DFT results

DFT-r2SCAN gives Ba2PbTiO6 (Pmm2) (-3.6% uniaxial strain along [100]) an electron effective mass m* of 0.27 m_0.

rev-vdW-DF2 predicts that sulfur (P3$_2$21) has an electron effective mass m* of 0.58 m_0.

DFT-PBE gives In$_2$AlN$_3$ (Cmc2$_1$) (-2.4% equibiaxial strain in (100), other strain components zero) an electron effective mass m* of 0.14 m_0.

SCAN predicts that ScInN$_2$ (Pmm2) ((001) in-plane biaxial strain of +0.75%) has an electron effective mass m* of 0.23 m_0.